Computed values

hydroxyl-covered monoclinic ZrO₂(1̄11) with a bridging OH density of 4.5 × 10¹⁴ cm⁻², C atom (in C6H17N2OZr; bonded to 3 H and N; one of 2 alike) of the adsorbed product of the step O-Zr(NEtMe)3* + H2O → O-Zr(NEtMe)2(OH)* + HNEtMe (earlier: Zr(NEtMe)4 binds at O-H and loses NEtMe as HNEtMe), coverage 0.75 per nm² by r²SCAN ΔSCF on r²SCAN+rVV10 geometries (remark: not checked against measurements; the product may have lower forms) => C 1s CLS vs. C bonded to 3 H and N in gaseous tetrakis(ethylmethylamido)zirconium(IV) -0.56 eV, initial-state part of the C 1s shift (relative to C bonded to 3 H and N in gaseous Zr(NEtMe)4) 0.48 eV, final-state (screening) part of the C 1s shift (relative to C bonded to 3 H and N in gaseous Zr(NEtMe)4) -1.04 eV
bare Mo(110), C atom (bonded to H and 2 C, and to Mo of the surface; C-C 1.43 to 1.45 Å, C-surface Mo 2.55 Å; one of 3 alike) of intact adsorbed benzene, coverage 0.89 per nm² by PBEsol ΔSCF on r²SCAN+rVV10 geometries (remark: not checked against measurements) => core-level C 1s binding-energy shift (relative to C bonded to H and 2 C in gaseous C6H6, after adding the adsorbate-free surface's work function) -1.04 eV
(101) face of alpha-cristobalite SiO₂ carrying 4.9 hydroxyls per square nanometre as single silanols, C atom (in C8H12HfNO2; bonded to H and 2 O) of the adsorbed product of the step O-Hf(C5H5)(NMe2)2* + HCOOH → O-Hf(C5H5)(NMe2)(O2CH)* + HNMe2 (earlier: HfCp(NMe2)3 binds at O-H and loses NMe2 as HNMe2), coverage 0.61 per nm² by HSE06 ΔSCF on r²SCAN+rVV10 geometries (remark: not checked against measurements; the product may have lower forms; less sure, as electrons probably drifted into a level that the hole pulls down) => C 1s core-level binding energy shift ΔE_B referenced to C coordinated by H and 2 O in the free HCOOH molecule -1.21 eV
Ru(0001) slab with H adatoms in threefold fcc sites at full monolayer coverage, C atom (in C2H5O; bonded to 2 H, O and C) of reacted MeCHO (turned into C2H5O (with H from the slab, on Ru)), coverage 0.99 per nm² by r²SCAN ΔSCF on r²SCAN+rVV10 geometries (remark: not checked against measurements; other products may be lower) => core-level C 1s binding-energy shift (relative to C bonded to H, O and C in gaseous MeCHO, after adding the adsorbate-free surface's work function) -3.00 eV, initial-state part of the C 1s shift (relative to C bonded to H, O and C in gaseous MeCHO, after adding the adsorbate-free surface's work function) -0.12 eV, final-state (screening) part of the C 1s shift (relative to C bonded to H, O and C in gaseous MeCHO, after adding the adsorbate-free surface's work function) -2.88 eV
NH₂- and NH-covered beta-phase Si₃N₄(0001) (6.0 and 6.0 per nm², respectively), C atom (in C2H6Al; bonded to 3 H and Al; one of 2 alike) of the adsorbed product of the step N-H* + AlMe3 → N-AlMe2* + CH4, coverage 0.67 per nm² by PBEsol ΔSCF on r²SCAN+rVV10 geometries (remark: not checked against measurements; the product may have lower forms) => C 1s binding energy shift relative to C bonded to 3 H and Al in gas-phase trimethylaluminum -2.61 eV
fluorinated monoclinic HfO₂(001) with 7.6 × 10¹⁴ bridging F atoms/cm², C atom (in C3H9Si; bonded to 3 H and Si; C-Si 1.86 Å; one of 2 alike) of reacted SiMe3Cl (split into C3H9Si (on O) and Cl (on Hf)), coverage 0.95 per nm² by PBEsol ΔSCF on r²SCAN+rVV10 geometries (remark: not checked against measurements; one of several forms of this termination; the surface is metastable, as it has a lower form; other products may be lower) => C 1s CLS (ref.: C bonded to 3 H and 1 Si in gas-phase TMSCl) -0.86 eV
adsorbate-free Si(100) with buckled Si-Si dimers in a p(2×2) arrangement, C atom (in CH3AlCl; bonded to 3 H and Al) of reacted AlMe2Cl (split into CH3AlCl (on Si) and CH3 (on Si)), coverage 0.85 per nm² by r²SCAN ΔSCF on r²SCAN+rVV10 geometries (remark: not checked against measurements; other products may be lower) => C 1s BE shift from the vapor-phase Me2AlCl value for C with bonds to 3 H and Al -2.06 eV, initial-state part of the C 1s shift (relative to C bonded to 3 H and Al in gaseous AlMe2Cl) -0.10 eV, final-state (screening) part of the C 1s shift (relative to C bonded to 3 H and Al in gaseous AlMe2Cl) -1.96 eV
bare Co(0001), C atom (in C7H10Pt; bonded to H, 2 C and Pt) of reacted Pt(MeCp)Me3 (split into C7H10Pt (on Co) and 2 × CH3 (on Co)), coverage 1.19 per nm² by RPBE ΔSCF on r²SCAN+rVV10 geometries (remark: not checked against measurements; other products may be lower) => core-level C 1s binding-energy shift (relative to C bonded to H, 2 C and Pt in gaseous Pt(MeCp)Me3, 1.43, 1.43 and 2.33 Å from its heavy neighbours, after adding the adsorbate-free surface's work function) -0.91 eV
hydroxylated α-Al₂O₃(0001) (15.3 bridging OH/nm²), C atom (bonded to 3 H and Ga) of intact adsorbed GaMe, coverage 0.73 per nm² by PBEsol ΔSCF on r²SCAN+rVV10 geometries (remark: not checked against measurements) => core-level C 1s binding-energy shift (relative to C bonded to 3 H and Ga in gaseous GaMe) -1.55 eV
bare Al(111), C atom (in C8H10O2Ru; bonded to O and Ru; one of 2 alike) of the adsorbed product of the step Ru(dmbd)(CO)3 → Ru(dmbd)(CO)2* + CO* (dmbd = 2,3-dimethylbutadiene), coverage 0.91 per nm² by r²SCAN ΔSCF on r²SCAN+rVV10 geometries (remark: not checked against measurements; the product may have lower forms) => C 1s core-level shift (CLS), vacuum-referenced by adding the adsorbate-free surface's work function, from the C with bonded neighbors O and Ru in gaseous Ru(dmbd)(CO)₃ -2.30 eV, initial-state part of the C 1s shift (relative to C bonded to O and Ru in gaseous Ru(dmbd)(CO)3, after adding the adsorbate-free surface's work function) 0.41 eV, final-state (screening) part of the C 1s shift (relative to C bonded to O and Ru in gaseous Ru(dmbd)(CO)3, after adding the adsorbate-free surface's work function) -2.71 eV
bare C54-TiSi2(001), C atom (bonded to 2 H, C and S) of intact adsorbed EtSH, coverage 0.64 per nm² by r²SCAN ΔSCF on r²SCAN+rVV10 geometries (remark: not checked against measurements; the thin slab distorts; the surface is metastable, as it has a lower form) => core-level C 1s binding-energy shift (relative to C bonded to 2 H, C and S in gaseous EtSH, after adding the adsorbate-free surface's work function) -2.01 eV, initial-state part of the C 1s shift (relative to C bonded to 2 H, C and S in gaseous EtSH, after adding the adsorbate-free surface's work function) 0.66 eV, final-state (screening) part of the C 1s shift (relative to C bonded to 2 H, C and S in gaseous EtSH, after adding the adsorbate-free surface's work function) -2.67 eV
bare Si₀.₅Ge₀.₅(100) in the p(2×2) buckled-dimer reconstruction, C atom (in C2H5; bonded to 3 H and C) of reacted AlEt3 (split into C4H10Al (on Ge) and C2H5 (on Si)), coverage 0.82 per nm² by r²SCAN ΔSCF on r²SCAN+rVV10 geometries (remark: not checked against measurements; one random arrangement of the alloy; other products may be lower) => ΔBE(C 1s) vs. C bonded to 3 H and C in AlEt3(g) -0.98 eV, initial-state part of the C 1s shift (relative to C bonded to 3 H and C in gaseous AlEt3) 0.80 eV, final-state (screening) part of the C 1s shift (relative to C bonded to 3 H and C in gaseous AlEt3) -1.78 eV
Ir(111), with a quarter layer of O in fcc hollows (2×2), C atom (in C14H17Ru; bonded to H, 2 C and Ru; one of 8 alike) of the adsorbed product of the step Ru(EtCp)2 → C14H17Ru* + H* (Ru(EtCp)2 dissociates at a C-H bond of an ethyl's CH3), coverage 0.98 per nm² by RPBE ΔSCF on r²SCAN+rVV10 geometries (remark: not checked against measurements; the product may have lower forms; the hole is probably overscreened in this small cell; a charge-transfer final state, so the main line may lie higher) => shift in carbon 1s binding energy from that of carbon bonded to H, 2 C and Ru in gaseous bis(ethylcyclopentadienyl)ruthenium, 1.43, 1.43 and 2.18 Å from its non-hydrogen neighbors, once the adsorbate-free surface's work function is added -0.03 eV
bare amorphous InGaZnO4, C atom (bonded to 3 F and C; C-F 1.33 to 1.34 Å, C-C 1.55 Å) of intact adsorbed hexafluoroacetylacetone (enol), coverage 0.86 per nm² by HSE06 ΔSCF on r²SCAN+rVV10 geometries (remark: not checked against measurements; one small patch, and a learned potential made the glass; at best metastable, as a reacted form is lower; a bond of the surface opens) => shift in C 1s binding energy from that of C bonded to 3 F and C in hexafluoroacetylacetone vapor (1.34, 1.34, 1.34 and 1.52 Å from its non-hydrogen neighbors) -1.35 eV
model 4 of SiO₂ on polar 4H-SiC surfaces, C atom (bonded to 1 N at 1.57 Å and 3 Si at 1.93 to 1.96 Å; bonded to the added N; 1.3 Å into the 4H-SiC from the interface at the Si face (0001) of 4H-SiC) at a C dangling bond (backed by three C, a C on a Si site of the top layer) with N in place of the C (charge 0; 0.9 Å into the 4H-SiC from the interface at the Si face (0001) of 4H-SiC) in a stack by r²SCAN ΔSCF on HSE06 geometries (remark: atoms' shifts narrowly missed their lab check; one small model of the interface) => C 1s core-level shift (CLS) referenced to the average binding energy inside the 4H-SiC with the defect absent 1.35 eV
AlN(10-10), with one NH2 on each top Al and one H on each top N, C atom (in C3H9Si; bonded to 3 H and Si; one of 3 alike) of the adsorbed product of the step N-H* + SiMe3(NMe2) → N-SiMe3* + HNMe2, coverage 1.08 per nm² by HSE06 ΔSCF on r²SCAN+rVV10 geometries (remark: not checked against measurements; the product may have lower forms) => C 1s core-level shift relative to C bonded to 3 H and one Si in gas-phase SiMe3(NMe2) -1.36 eV
TaN(100) (cubic, clean, distorted), C atom (in C3H5O2; bonded to 2 H and 2 C) of reacted EtCOOH (split into C3H5O2 (on Ta) and H (on Ta)), coverage 0.65 per nm² by r²SCAN ΔSCF on r²SCAN+rVV10 geometries (remark: not checked against measurements; the thin slab distorts; the surface is metastable, as it has a lower form; the slab is probably too thin, so it may be 0.4 eV off; other products may be lower; the hole is probably overscreened in this small cell) => core-level C 1s binding-energy shift (relative to C bonded to 2 H and 2 C in gaseous EtCOOH, after adding the adsorbate-free surface's work function) -1.76 eV, final-state (screening) part of the C 1s shift (relative to C bonded to 2 H and 2 C in gaseous EtCOOH, after adding the adsorbate-free surface's work function) -1.73 eV
4H-SiC(0001) with a monolayer of OH (one on each top Si site), C atom (in C3H9Si; bonded to 3 H and Si; one of 3 alike) of the adsorbed product of the step O-H* + SiMe3(NMe2) → O-SiMe3* + HNMe2, coverage 1.02 per nm² by PBEsol ΔSCF on r²SCAN+rVV10 geometries (remark: not checked against measurements; an idealized termination; the product may have lower forms) => C 1s core-level shift relative to C bonded to 3 H and one Si in gas-phase SiMe3(NMe2) -0.81 eV